DFT results

fragmentation of gaseous HfClBr<sub>2</sub>⁺ to HfBr<sub>2</sub>⁺ and a neutral Cl atom by ωB97M-V//ωB97X-D3(BJ) (remark: not checked against measurements) => dissociation energy at 0 K 4.95 eV
gas-phase dissociation W(CO)4(NCMe)⁺ → W(CO)3(NCMe) + CO⁺, NCMe: acetonitrile by ωB97M-V//ωB97X-D3(BJ) (remark: not checked against measurements; far from the other functionals) => dissociation energy at 0 K 9.16 eV
the gas-phase dissociation tBuCl⁺ → CH3CCl(CH2)CH3 + H⁺, parent molecule: tert-butyl chloride by ωB97M-V//ωB97X-D3(BJ) (remark: not checked against measurements; the ion is at best metastable) => dissociation energy at 0 K 7.44 eV
gas-phase dissociation SiCpH3⁺ → SiCpH2 + H⁺ by ωB97M-V//ωB97X-D3(BJ) (remark: not checked against measurements) => dissociation energy at 0 K 9.23 eV